rev-vdW-DF2 gives gaseous Sc(C5H7O3)3 (C5H7O3 has SMILES COC(=O)C=C(C)[O-]) (from the crystal with space group P-1, 2 formula units per primitive cell, hypothetical packing copied from the Al analogue) an electric dipole moment of 2.52 D and an average Sc–O bond length of 2.103 Å.

ωB97X-D3(BJ) predicts that gaseous Al(Si(CH3)(OSiH3)2)(CH3)2 has an electric dipole moment of 0.99 D.

ωB97M-V without VV10//ωB97X-D3(BJ) predicts that gaseous SiHFClBr (name: bromochlorofluorosilane) has an electric dipole moment of 1.00 D and a static electronic polarizability (αxx + αyy + αzz)/3 of 8.78 Å^3.

rev-vdW-DF2 predicts that gaseous Mo(C5H12N2S)2(CO)4 (C5H12N2S has SMILES CN(C)C(=S)N(C)C) (from the crystal with space group P-1, 2 formula units per primitive cell) has an electric dipole moment of 10.94 D, an average Mo–C bond length of 1.993 Å and an average Mo–S bond length of 2.619 Å.

scalar-relativistic r2SCAN predicts that a pair of neutral Cd and Ta atoms in vacuum (for the lowest state found, signed by the polarity of the tantalum end) has an electric dipole moment μ(r = 1.5 Å) of 2.81 D, an electric dipole moment μ(r = 1.6 Å) of 2.46 D, an electric dipole moment μ(r = 1.8 Å) of 1.73 D, an electric dipole moment μ(r = 2 Å) of 1.04 D, an electric dipole moment μ(r = 2.2 Å) of 0.49 D and an electric dipole moment μ(r = 2.4 Å) of 1.05 D.

PBE0-D3(BJ) gives gaseous Al(NEt2)3 a molecular dipole moment of 0.24 D, an E_HOMO of -5.81 eV, a computed energy difference between the LUMO and the HOMO of 5.57 eV, an E_ZPE of 1097.0 kJ/mol, a S⦵(298 K) of 647 J/(mol K) and a strongest infrared absorption peak, harmonic wavenumber of 1204 cm-1.

ωB97M-V without VV10//ωB97X-D3(BJ) predicts that gaseous RuO(OH) (name: hydroxooxoruthenium) (remark: a ground state's spin is unsure) has an electric dipole moment of 2.31 D.

scalar-relativistic r2SCAN predicts that a pair of neutral Rb and Sn atoms in vacuum (for the lowest state found, signed by the polarity of the tin end) has an electric dipole moment μ(r = 0.3 Å) of -2.23 D, an electric dipole moment μ(r = 0.35 Å) of -4.12 D, an electric dipole moment μ(r = 0.4 Å) of 2.50 D, an electric dipole moment μ(r = 0.45 Å) of -1.36 D, an electric dipole moment μ(r = 0.5 Å) of -1.02 D and an electric dipole moment μ(r = 0.6 Å) of -2.31 D.

ωB97M-V without VV10//ωB97X-D3(BJ) predicts that gaseous HfCl3(NEtMe) (name: trichloro(ethylmethylamido)hafnium) has an electric dipole moment of 3.52 D.

ωB97M-V without VV10//ωB97X-D3(BJ) predicts that gaseous BH3(AsH3) (name: (arsine)trihydridoboron) has an electric dipole moment of 3.88 D.

scalar-relativistic r2SCAN gives an isolated pair of neutral Cr and Xe atoms (lowest electronic state found, positive if the Xe end is positive) an electric dipole moment μ(r = 2.2 Å) of 3.40 D, an electric dipole moment μ(r = 2.4 Å) of 3.08 D, an electric dipole moment μ(r = 2.6 Å) of 2.66 D, an electric dipole moment μ(r = 2.8 Å) of 2.21 D, an electric dipole moment μ(r = 3 Å) of 1.77 D and an electric dipole moment μ(r = 3.25 Å) of 1.27 D.

ωB97X-D3(BJ) predicts that gaseous Hf(Si(OH)3)I3 has an electric dipole moment of 3.55 D.